Computed values

With hybrid DFT (HSE06), we obtain for trigonal Pd2ScMg2(10-10) [P-3m1, no. 164] (film 11.7 angstroms in thickness) a work function φ of 3.77 eV.